GGA-PBE predicts that a (0001) film of Rb3Bi (~12 Å thick, outermost Rb replaced by K) has a CBM depth below vacuum of 2.30 eV.
r²SCAN predicts that Hf substituting for Nb in VTaNbC3 in P3m1 (1 in 4) (remark: doubtful: the cells may differ in a second way, such as a distortion that only some of them made, so their differences needn't come from the stated change) has a DOS within ~0.4 eV of EF of 0.349 states/eV per atom.